| Formula | Symmetry | Theory | Calculated electronic band gap [eV] |
|---|---|---|---|
| ScSb3Te6 | P21/c | r²SCAN+rVV10 | 0.67 |
| Ba$_{3}$NiPd$_{5}$ | Cm | r2SCAN meta-GGA | 0.00 |